{"compound": "the reaction 2 Ni(iPr-amd)2(g) + 7/2 [AlCl3]2(g) + 13/2 H2(g) → Ni2Al3(s) + 4 Al(iPr-amd)Cl2(g) + 13 HCl(g)", "system": "iPr-amd: N,N'-diisopropylacetamidinate", "method": "r2SCAN+rVV10//rev-vdW-DF2", "remark": "this method missed its lab check, putting depositions too far uphill", "reaction energy from total electronic energies [eV]": 5.12, "reaction free energy at 200 °C with each gas at 1 bar [eV]": 1.29, "reaction free energy at 300 °C with each gas at 1 bar [eV]": 0.51, "reaction free energy at 400 °C with each gas at 1 bar [eV]": -0.27}
{"compound": "reaction Zr(N(CH3)2)3Cp(g) + 9/2 SiH2Cl2(g) → ZrSi2(s) + 3 CH3NCH2(g) + 5/2 SiCl2(g) + 5/2 C2H4(g) + 3/2 H2(g) + 4 HCl(g)", "method": "r2SCAN+rVV10//rev-vdW-DF2", "remark": "this method missed its lab check, putting depositions too far uphill", "reaction energy from total electronic energies [eV]": 11.86, "reaction free energy at 200 °C with each gas at 1 bar [eV]": 5.86, "reaction free energy at 300 °C with each gas at 1 bar [eV]": 4.70, "reaction free energy at 400 °C with each gas at 1 bar [eV]": 3.55}
{"compound": "reaction Ir(acac)3(g) + 3 chd(g) → Ir(s) + 7/2 C6H6(g) + 6 CH3CHO(g)", "system": "acac: acetylacetonate, chd: 1,3-cyclohexadiene", "method": "r2SCAN+rVV10//rev-vdW-DF2", "remark": "this method missed its lab check, putting depositions too far uphill", "reaction energy from total electronic energies [eV]": 1.15, "reaction free energy at 200 °C with each gas at 1 bar [eV]": -3.82, "reaction free energy at 300 °C with each gas at 1 bar [eV]": -4.74, "reaction free energy at 400 °C with each gas at 1 bar [eV]": -5.66}
{"compound": "reaction Ni(iPr-amd)2(g) + Al(CH3)3(g) → NiAl(s) + 2 CH3CH(CH3)NC(CH3)NC(CH3)CH3(g) + 3/2 C2H4(g) + 5/2 H2(g)", "system": "iPr-amd: N,N'-diisopropylacetamidinate", "method": "rev-vdW-DF2", "remark": "this method missed its lab check, putting depositions too far uphill", "reaction energy from total electronic energies [eV]": 1.00, "reaction free energy at 200 °C with each gas at 1 bar [eV]": -2.18, "reaction free energy at 300 °C with each gas at 1 bar [eV]": -2.72, "reaction free energy at 400 °C with each gas at 1 bar [eV]": -3.27}
{"compound": "reaction MoCp2Cl2(g) + 4 Zn(C2H5)2(g) → Mo(s) + 2 Zn(C2H5)Cl(g) + 2 Zn(g) + 2 CpH(g) + 6 C2H4(g) + 2 H2(g)", "method": "RPBE//rev-vdW-DF2", "remark": "this method missed its lab check, putting depositions too far uphill", "reaction energy from total electronic energies [eV]": 3.66, "reaction free energy at 200 °C with each gas at 1 bar [eV]": -3.01, "reaction free energy at 300 °C with each gas at 1 bar [eV]": -4.24, "reaction free energy at 400 °C with each gas at 1 bar [eV]": -5.45}
{"compound": "reaction 1/3 [CuI]3(g) + 1/2 H2(g) → Cu(s) + HI(g)", "method": "r2SCAN+rVV10//rev-vdW-DF2", "remark": "this method missed its lab check, putting depositions too far uphill", "reaction energy from total electronic energies [eV]": 0.02, "reaction free energy at 200 °C with each gas at 1 bar [eV]": -0.07, "reaction free energy at 300 °C with each gas at 1 bar [eV]": -0.08, "reaction free energy at 400 °C with each gas at 1 bar [eV]": -0.09}
{"compound": "reaction 3 Hf(N(CH3)2)4(g) + 9/2 N2H4(g) → Hf3N4(s) + 12 CH3NCH2(g) + 15/2 H2(g) + 5 NH3(g)", "method": "rev-vdW-DF2", "remark": "this method missed its lab check, putting depositions too far uphill", "reaction energy from total electronic energies [eV]": 2.92, "reaction free energy at 200 °C with each gas at 1 bar [eV]": -10.63, "reaction free energy at 300 °C with each gas at 1 bar [eV]": -12.91, "reaction free energy at 400 °C with each gas at 1 bar [eV]": -15.20}
{"compound": "reaction Mo(C6H6)2(g) + 2/3 Si3H8(g) → MoSi2(s) + 2 C6H6(g) + 8/3 H2(g), per Mo(C6H6)2 consumed", "method": "optB88-vdW//rev-vdW-DF2", "remark": "this method missed its lab check, putting depositions too far uphill", "reaction energy from total electronic energies [eV]": -3.08, "reaction free energy at 200 °C with each gas at 1 bar [eV]": -4.77, "reaction free energy at 300 °C with each gas at 1 bar [eV]": -5.10, "reaction free energy at 400 °C with each gas at 1 bar [eV]": -5.43}
{"compound": "reaction 3 Rh(Me-amd)(CO)2(g) + 2 Si2H6(g) → Rh3Si4(s) + 3 CH3NCCH2(g) + 3 HCN(g) + 6 CO(g) + 21/2 H2(g)", "system": "Me-amd: N,N'-dimethylacetamidinate", "method": "rev-vdW-DF2", "remark": "this method missed its lab check, putting depositions too far uphill", "reaction energy from total electronic energies [eV]": 8.12, "reaction free energy at 200 °C with each gas at 1 bar [eV]": -4.71, "reaction free energy at 300 °C with each gas at 1 bar [eV]": -6.97, "reaction free energy at 400 °C with each gas at 1 bar [eV]": -9.24}
{"compound": "reaction Rh(acac)(cod)(g) + 1/2 CH3OH(g) → Rh(s) + cod(g) + Hacac(g) + 1/2 HCHO(g)", "system": "Hacac: acetylacetone (enol), acac: acetylacetonate, cod: 1,5-cyclooctadiene", "method": "rev-vdW-DF2", "remark": "this method missed its lab check, putting depositions too far uphill", "reaction energy from total electronic energies [eV]": 0.52, "reaction free energy at 200 °C with each gas at 1 bar [eV]": -0.50, "reaction free energy at 300 °C with each gas at 1 bar [eV]": -0.70, "reaction free energy at 400 °C with each gas at 1 bar [eV]": -0.88}
{"compound": "the reaction WO2Cl2(g) + 2 NH3(g) → W(s) + N2(g) + 2 HCl(g) + 2 H2O(g)", "method": "RPBE//rev-vdW-DF2", "remark": "this method missed its lab check, putting depositions too far uphill", "reaction energy from total electronic energies [eV]": 2.60, "reaction free energy at 200 °C with each gas at 1 bar [eV]": 1.12, "reaction free energy at 300 °C with each gas at 1 bar [eV]": 0.86, "reaction free energy at 400 °C with each gas at 1 bar [eV]": 0.60}
{"compound": "the reaction Cu(hfac)(vtms)(g) → SiO2(s) + Cu(s) + 33/4 C(s) + 7/4 CH4(g) + 6 HF(g)", "system": "hfac: hexafluoroacetylacetonate, vtms: vinyltrimethylsilane, SiC5H12", "method": "r2SCAN+rVV10//rev-vdW-DF2", "remark": "this method missed its lab check, putting depositions too far uphill", "reaction energy from total electronic energies [eV]": -8.83, "reaction free energy at 200 °C with each gas at 1 bar [eV]": -13.00, "reaction free energy at 300 °C with each gas at 1 bar [eV]": -13.80, "reaction free energy at 400 °C with each gas at 1 bar [eV]": -14.59}